Calculated properties

r2SCAN+rVV10 predicts that Sc-substituted Pbca Hf0.5Zr0.5O2 (antipolar orthorhombic), Sc/(all cations) = 6.25%, compensating O vacancy site fraction = 1.56% (-3% biaxial strain relative to the polar phase's (111) plane, lowest-energy orientation for this phase, one Hf15Zr15Sc2O63 SQS cell) has an effective coordination number of Sc of 6.3, a mean bond length of Sc of 2.112 Å, an effective coordination number of Hf of 6.7, a mean bond length of Hf of 2.110 Å, an effective coordination number of Zr of 6.7 and a mean bond length of Zr of 2.122 Å.